DFT results

According to r2SCAN, SrAl2Se4 in I422, no. 97 has an E_f of -1.47 eV/atom.
At the HSE06 level, Rh2PtAl3 in P4/mmm (remark: doubtful: it includes the strain energy of another functional's geometry) shows an E_f of -1.25 eV/atom.
According to r2SCAN, In2AlP2Bi in P-3m1, no. 164 has an E_f of -0.12 eV/atom.
At the PET-OMat-S (machine-learned potential) level, CeSH in P6_3/mmc, no. 194 shows an E_f of -1.48 eV/atom.
According to HSE06, MoNb2S6 in R-3, no. 148 (remark: doubtful: it includes the strain energy of another functional's geometry) has an E_f of -0.91 eV/atom.
According to r2SCAN, Ba2ScBiO6 in R-3, no. 148 (remark: doubtful) has an E_f of -2.68 eV/atom.
At the PET-OMAD-S+D3(BJ) (machine-learned potential) level, CdZn2SeTe2 in Imm2, no. 44 shows an E_f of -0.38 eV/atom.
At the PBEsol level, AgTlSnClF5 in P1, no. 1 shows an E_f of -1.83 eV/atom.
According to HSE06, Ta5Pb in Cmmm, no. 65 has an E_f of 0.08 eV/atom.
According to optB88-vdW, ZnInGaZrN4 in Pm, no. 6 has an E_f of -0.64 eV/atom.
According to vdW-DF3-opt1, SrPdAl3 in I4mm, no. 107 has an E_f of -0.57 eV/atom.
According to MACE-MPA-0+D3(BJ) (machine-learned potential), scandium orthotantalate in Pnc2, no. 30 has an E_f of -3.40 eV/atom.
At the r2SCAN+D3(BJ) level, cadmium metatantalate in Imm2, no. 44 (remark: doubtful: it includes the strain energy of another functional's geometry) shows an E_f of -2.71 eV/atom.
According to SCAN+rVV10, LiFeBr4 in I-4, no. 82 (remark: doubtful: it relaxed to a cell whose proportions differ from the given one's by over 8%) has an E_f of -1.21 eV/atom.
At the r2SCAN+D3(BJ) level, TiW3S5Te3 in P3m1, no. 156 shows an E_f of -0.72 eV/atom.
According to LDA, rhenium monosilicide in P2_13, no. 198 has an E_f of -0.34 eV/atom. In experiments on it, the formation enthalpy is -10.2 kcal/mol (cubic).